DFT results

Pd impurity at the Σ9 (221)[1-10] symmetric tilt grain boundary in face-centered cubic Cu, area per solute atom of 0.77 nm²; r²SCAN (remark: not checked against measurements); segregation energy to the free surface, referenced to a substitutional solute in bulk Cu, without solute migration to another surface site after cleavage (negative favours segregation): -0.12 eV